Crystal, Space group, Case, Theory, Remark, Result
Ga3LuO6, "Cm, no. 8", -, PBEsol, doubtful, mh* (harmonic average over directions) 0.874 mₑ
SnSiO4, "Cmmm, no. 65", -, r2SCAN, -, mh* (harmonic average over directions) 1.399 mₑ
GeZr2O6, "C2, no. 5", -, PBE, doubtful, mh* (harmonic average over directions) 3.652 mₑ
manganese chloride, "C2/m, no. 12", -1% equibiaxial strain in (001), LDA, doubtful, mh* (harmonic average over directions) 1.492 mₑ
tungsten diselenide, -, "two-dimensional structure, strained +0.5% along both in-plane axes", r2SCAN, -, mh* (harmonic average over directions) 0.411 mₑ; elastic strain energy 0.549 meV/atom; mean normal membrane stress (tension positive) 0.769 N/m
Sn2LaKO6, "P4/mmm, no. 123", -, LAK, doubtful, mh* (harmonic average over directions) 1.918 mₑ
α-MoO3, Pnma, +1.8% shear strain between [010] and [100], rev-vdW-DF2, -, mh* (harmonic average over directions) 1.661 mₑ; elastic strain energy 0.511 meV/atom; shearing stress (τ) 0.696 GPa
HfZrSi2O8, Amm2, -, r2SCAN, -, mh* (harmonic average over directions) 1.490 mₑ
Li2SiO3, Cmc21, -3.6% biaxial strain in the (001) plane, PBEsol, -, mh* (harmonic average over directions) 2.864 mₑ; elastic strain energy 14.85 meV/atom; mean in-plane normal stress in the tension-positive convention -6.682 GPa
rutile stannic oxide, -, "biaxially strained by +1.5% in the (001) plane, cell otherwise fixed", LAK, -, mh* (harmonic average over directions) 1.546 mₑ
In2AlYN4, "Pmm2, no. 25", -, PBE, doubtful: the gap is so narrow that the bands may be inverted, mh* (harmonic average over directions) 0.513 mₑ
Sn2CdMgO4, "P4mm, no. 99", -, LDA, -, mh* (harmonic average over directions) 0.654 mₑ
Al4PAs3, "P3m1, no. 156", -, r2SCAN, -, mh* (harmonic average over directions) 0.338 mₑ
Al3As2PO12, "C2, no. 5", "+1.6% strain along [001], no Poisson relaxation", PBE, doubtful, mh* (harmonic average over directions) 7.418 mₑ
rhombohedral rubidium germanium iodide, -, "biaxially strained by +3% in the (10-10) plane, cell otherwise fixed", rSCAN, "doubtful: the k-mesh, or the interpolation on it, may be too coarse", mh* (harmonic average over directions) 0.253 mₑ; elastic strain energy -8.891 meV/atom
GaIn3TeSe3, "Pm, no. 6", "biaxially strained by -2.25% in the (001) plane, cell otherwise fixed", PBEsol+D3, -, mh* (harmonic average over directions) 0.184 mₑ
Al2AsSb, R3m, -, revPBE+D3(BJ), -, mh* (harmonic average over directions) 0.216 mₑ
In3GaO6, R3, +1.6% biaxial strain in the (10-10) plane, PBEsol, doubtful, mh* (harmonic average over directions) 1.483 mₑ
GeSi4C5, "R3m, no. 160", +3% equibiaxial strain in (0001), PBEsol, -, mh* (harmonic average over directions) 0.528 mₑ
ZnSnO2, I4mm, -, PBE+D3(BJ), -, mh* (harmonic average over directions) 0.545 mₑ; C11 112.2 GPa; C12 117.1 GPa; C13 51.97 GPa; C33 150.9 GPa
TiZrHfO6, "P3m1, no. 156", -, LDA, -, mh* (harmonic average over directions) 0.713 mₑ
tin(IV) selenide, -, "two-dimensional structure, strained +1.5% along both in-plane axes", PBEsol, -, mh* (harmonic average over directions) 0.354 mₑ; elastic strain energy 4.185 meV/atom; mean normal membrane stress (tension positive) 1.131 N/m
SnSi4C5, P3m1, -, GFN1-xTB (tight binding), -, mh* (harmonic average over directions) 1.168 mₑ; GH 121.6 GPa; VRH Young's modulus 303.3 GPa; C11 399.4 GPa; C12 125.4 GPa
GaScMg3O6, "R3m, no. 160", -, PBEsol, -, mh* (harmonic average over directions) 1.206 mₑ
AlScLa2O6, "P4/mmm, no. 123", external pressure of 4.5 GPa, PBE, -, mh* (harmonic average over directions) 0.765 mₑ
AuScF4, "R-3m, no. 166", -, PBE, doubtful, mh* (harmonic average over directions) 4.650 mₑ
AlY2InN4, "P-4m2, no. 115", -, SCAN, doubtful, mh* (harmonic average over directions) 1.759 mₑ
Zn3MgSSe3, "Pm, no. 6", -2% equibiaxial strain in (001), r2SCAN, -, mh* (harmonic average over directions) 0.375 mₑ; elastic strain energy 4.440 meV/atom; mean in-plane normal stress in the tension-positive convention -1.558 GPa
Sn3ZrS8, -, "two-dimensional structure, uniaxial strain εyy = +0.75%, y in-plane and ⊥ shortest lattice vector", PBE, -, mh* (harmonic average over directions) 0.378 mₑ; elastic strain energy 0.282 meV/atom; uniaxial stress (tension positive) 0.431 N/m
WSTe, "R3m, no. 160", external pressure of 1 GPa, LDA, -, mh* (harmonic average over directions) 0.765 mₑ
Ge4S3Se5, C2, -1% biaxial strain in the (001) plane, r2SCAN, doubtful, mh* (harmonic average over directions) 1.655 mₑ
NbAlLu4O10, "Cc, no. 9", -, AM05, doubtful, mh* (harmonic average over directions) 7.418 mₑ